First-principles data

formula	symmetry	functional	result
RbNa2H3	Immm, #71	LDA	mean atomic volume 16.9 Å³/atom
YScAu2Ge2	P3m1, #156	GGA-PBEsol	formation enthalpy -0.85 eV/atom
Sc2Se3	R-3c, #167	r²SCAN	electron effective mass m* 1.08 m0
ZrTiGe	P-62m, #189	vdW-DF2	formation enthalpy -0.56 eV/atom
BeZn3SeTe3	Pmm2, #25	r²SCAN+D3(BJ)	ε(0) 9.9
La4Pb3GeO4	I4mm, #107	r²SCAN	formation enthalpy -2.31 eV/atom
La3Tl3S3TeSe2	Cm, #8	r²SCAN	average distance between La and its 6 nearest neighbours 3.003 Å
K4H4Te3S	P1, #1	PET-MAD-S 1.6+D3(BJ) (machine-learned potential)	formation enthalpy -0.69 eV/atom